| Crystal | Symmetry | Case | Functional | Remark | Result |
|---|---|---|---|---|---|
| Li$_2$TaNbO$_6$ | C2, No. 5 | - | PBE | - | effective mass of electrons 1.82 mₑ |
| W3MoO12 | I4mm | -1.5% biaxial strain in the (100) plane | PBEsol | doubtful | directional harmonic mean hole mass ⟨1/m$_h$*⟩⁻¹ 1.704 mₑ |
| TiGe | P6$_3$/mmc, No. 194 | - | PET-MAD-S 1.6 (machine-learned potential) | - | V/N 21.8 Å^3/atom |
| ordered Ge$_{0.5}$Si$_{0.5}$O$_2$ | C2, No. 5 | under uniaxial strain of +4.5% in the [001] direction | HSE06@PBE | - | calculated E$_g$^dir 6.449 eV |